When In5GaAs2Sb4 (space group #8) is calculated with r2SCAN, the lattice parameter a is 19.48 Å, the b lattice parameter is 4.484 Å, the lattice parameter c is 8.981 Å, the theoretical density is 5.572 g cm⁻³, the mean nearest-neighbor separation is 2.674 Å and the ∠(a, c) of the conventional cell is 103.3 °.
When Al3As2N (space group #36) is calculated with r2SCAN, the bulk modulus B0 is 107 GPa.